DFT results

Na₂Li₄PSb [Pmm2] | GW (G0W0@r2SCAN) | theoretical direct band gap: 1.570 eV
rutile GeO₂ [P4₂/mnm] | HSE06 hybrid DFT | theoretical direct band gap: 3.821 eV; vs experiment: band gap 4.6 eV (rutile)
KNaNb₂O₆ [R3m] | r2SCAN+D3(BJ)-ATM | theoretical direct band gap: 2.733 eV
RaSrBr₄ [R-3m] | LDA+SOC | theoretical direct band gap: 3.865 eV
Mg2Cd4S3Se3 [P3m1], +2% biaxial strain in the (0001) plane | r2SCAN meta-GGA | theoretical direct band gap: 1.618 eV
CdHgO2 [P63/mmc] | vdW-DF2 | theoretical direct band gap: 0.187 eV
MgSnHg₂S₄ [I-42m] | r2SCAN meta-GGA | theoretical direct band gap: 1.573 eV
BaB₂HfO₆ [R-3] | HSE06 hybrid DFT | theoretical direct band gap: 6.700 eV